tetragonal LaSF in P4/nmm, no. 129 / r2SCAN / average on-site force constant of La 142 N/m / average on-site force constant of S 101 N/m / average on-site force constant of F 71 N/m
orthorhombic Ag2GeTeS2 in Imm2, no. 44 / r2SCAN+rVV10 and r2SCAN / max. longitudinal piezo coefficient e 0.40 C m⁻² / maximum longitudinal piezoelectric strain coefficient 9.1 pC/N / highest shear-mode piezoelectric charge coefficient 16.0 pC/N / hydrostatic charge coefficient d_h (absolute value) 1.4 pC/N / longitudinal piezoelectric g constant maximised over direction 87.8 mV m/N / highest electromechanical coupling constant K² (thickness mode) 1.9 %
alpha-ThP2O7, free holes / r2SCAN + spin-orbit coupling (remark: The holes are so heavy that they may hop rather than move in bands, which the calculation assumes) / thermopower at 300 K for a doping level of 1e+18 cm⁻³ 784 μV K⁻¹ / thermopower at 300 K for a doping level of 1e+19 cm⁻³ 586 μV K⁻¹ / thermopower at 300 K for a doping level of 1e+20 cm⁻³ 387 μV K⁻¹ / thermopower at 300 K for a doping level of 1e+21 cm⁻³ 186 μV K⁻¹
orthorhombic Li2CdSiO4 in Pnma, no. 62, 600 K / r2SCAN / cutoff frequency for 50% of the phonon heat transport 52 cm⁻¹ / cutoff frequency for 90% of the phonon heat transport 193 cm⁻¹